An O atom (bonded to 3 Ga; 3.94 Å from the defect) at an O vacancy (charge +2; the missing O was bonded to 3 In and 1 Ga; nearest metals In at 2.2 Å, Ga at 2.2 Å, In at 2.4 Å, In at 2.9 Å and Zn at 3.5 Å) in InGaZnO4 with an amorphous structure was studied in HSE06 on r²SCAN geometries (remark: such values missed their lab check; a learned potential made the glass), where its quadrupole coupling C_Q of ¹⁷O equals 6.99 MHz.